Computed values

Within DFT-HSE06, ordered In0.4Ga0.4Al0.2Sb (I-4m2) is found to have a theoretical lowest direct band-gap energy E_dir of 0.727 eV and a mh* (harmonic average over directions) of 0.096 m₀.